CH3CH(CH3)NCH2* → CH3CH(CH3)NCH* + H* on Ni/Si-terminated NiSi(111)
functional: r2SCAN+rVV10//rev-vdW-DF2
remark: the same calculation in rev-vdW-DF2 missed its lab check
activation barrier relative to the adsorbed reactant: 0.82 eV
transition-state level on the energy profile, with the gas-phase reactant as zero: -2.01 eV

amorphous InGaZnO4 of low density (4.75 g/cm³), O atom (bonded to 2 Ga and 1 Zn; 2.77 Å from the defect) at an O vacancy holding two H (charge 0; as two H on metals; the missing O was bonded to 2 In and 1 Ga; nearest metals Ga at 1.7 Å, In at 2.0 Å, In at 2.4 Å, Ga at 3.3 Å and Zn at 3.8 Å)
functional: DFT-r2SCAN
remark: not checked against measurements; a learned potential made the glass; with the core hole its sign may differ
ΔE_B(O 1s, initial state) with respect to the pristine-film O average: 0.33 eV
ΔE_B(O 1s, initial state) with respect to the same site in the defect-free cell: 0.11 eV

free-standing HfO2 slab (parent phase: monoclinic P21/c, orientation: (111), cation layers: 2), 49 Å² surface cell, 4 H2O added to each of the top and bottom faces
functional: r2SCAN+rVV10
remark: not checked against measurements; sensitive to the arrangement of H; the k-mesh can miss a band edge
E_ea relative to the bulk conduction-band edge (mean of both sides): 1.85 eV

the gas-phase reaction Ti(nBu)Cl3 → TiHCl3 + C4H8, C4H8: 1-butene
functional: PBE0-D3(BJ)
remark: not checked against measurements
ΔH_rxn at 298 K: 153.9 kJ/mol
ΔrS(298 K, 1 bar): 163 J/(mol K)

hydroxylated m-ZrO2(-111) surface (4.5 bridging OH/nm²), reaction MoCl5 → MoCl4* + Cl* at a full inhibitor layer of butanethiol (bound by BuSH + OH* → C4H9S* + H2O; 3.0 per nm²), less one molecule per cell,, supercell area of 1.33 nm²
functional: optB88-vdW//r2SCAN+rVV10
remark: not checked against measurements; from a constrained structure, not a true saddle; the true top may be higher
energy of the transition state with respect to the separated reactants: -1.17 eV
activation energy from the adsorbed state: 1.14 eV
increase in TS energy caused by the inhibitor, relative to the uninhibited surface, each at its best site: 1.56 eV

hydrogenated a-SiC containing 42 atom % H (Si40C44H60 supercell), reaction Si-CH3 + HCl → Si-Cl + CH4 of one molecule with one Si-CH3 bond, at one 1.89 Å bond picked for a low product, with the attacked Si bonded to 4 C, and the leaving C to 3 H and 1 Si at angles of 104°, 109° and 122° to the bond
functional: r2SCAN+rVV10
remark: the glass is a bond-switching model
change in zero-point energy on forming the prereaction complex from the gas-phase molecule and the empty glass: 0.04 eV
vibrational zero-point term in the reaction energy (starting from the free molecule and the gas-free glass, ending with the by-product as free gas): 0.07 eV

reaction H2O* + O* → 2 OH* on Si-terminated PtSi(011) (axes b < a < c)
functional: rev-vdW-DF2
O-H bond length in the transition state (breaking bond): 1.05 Å
H-O bond length in the transition state (forming bond): 1.49 Å
absolute value of the transition-state imaginary frequency, frozen slab: 95 cm-1
q_ads(TS), net Bader charge: -1.38 e
E_ZPE(TS) − E_ZPE(IS): -0.05 eV

RuO4* → RuO3* + O* on Ru(0001)
functional: harmonic transition-state theory on rev-vdW-DF2
remark: this method missed its lab check on barriers; it probably has a faster way to split; the saddle is mainly another motion than the bond's breaking; further bonds break past the saddle
log10(k_f/s⁻¹) at 200 °C: 10.3
log10(k_f/s⁻¹) at 300 °C: 10.6
log10(k_f/s⁻¹) at 400 °C: 10.7
log10 of the backward rate constant in site⁻¹ s⁻¹ at 300 °C and unit coverages: 1.1
common logarithm of the reaction probability per molecule striking the surface from the gas at 300 °C: 0.0

oxidative attack of H2O2 on the Ge–Si bond of the GeH(SiH3)(OH)–SiH3 cluster model of SiGe in water, stepwise oxidative pathway, 1 M etchant, 3 added explicit waters
functional: PBE0-D3(BJ)/SMD//B3LYP-D4
remark: this method missed its lab check; ωB97M-V's barriers for Ge and SiGe are far above those from measured etch rates
Gibbs free energy barrier at 25 °C (largest rise from the reactants or any preceding minimum): 87.4 kJ/mol
decadic logarithm of the Eyring–Polanyi rate per bond in s⁻¹ at 25 °C with etchant at 1 mol dm⁻³: -2.5

AlN [P63mc], Ge_Al at the (11-20) prismatic stacking fault, displacement vector 1/2[1-101], charge state +1
functional: HSE06 on r2SCAN geometries
remark: not checked against measurements
E_seg at the site nearest the fault plane, negative for binding: 0.068 eV
E_seg at the most stable site near the fault, negative for binding: -0.080 eV

O-atom loss on electron ionization of gaseous TaOBr2 (products: TaBr2⁺ + O + 2 e⁻)
functional: PBE0-D3(BJ)//ωB97X-D3(BJ)
remark: not checked against measurements
thermodynamic threshold energy at 0 K: 15.50 eV

an isolated pair of neutral Br and Hf atoms, lowest electronic state found, positive if the Hf end is positive
functional: scalar-relativistic r2SCAN
electric dipole moment at an internuclear distance of 0.8 Å: -1.83 D
electric dipole moment at an internuclear distance of 0.9 Å: -1.34 D
electric dipole moment at an internuclear distance of 1 Å: -2.00 D
electric dipole moment at an internuclear distance of 1.1 Å: -1.70 D
electric dipole moment at an internuclear distance of 1.2 Å: -1.74 D
electric dipole moment at an internuclear distance of 1.3 Å: -0.67 D